First-principles data

Q: What does DFT (r2SCAN) give for FeMn (space group P-6m2) (P-6m2 ordering, 56% unlike pairs)?
A: The density of electronic states g(E) within roughly 0.2 eV on either side of the Fermi level is 1.124 states/eV per atom.

Task: estimate the DFT-LDA result for titanium diselenide (space group R-3m) (at 4 GPa).
Answer: density of electronic states g(E) within roughly 0.2 eV on either side of the Fermi level 0.349 states/eV per atom and average electron speed at the Fermi level 4.261 10⁵ m/s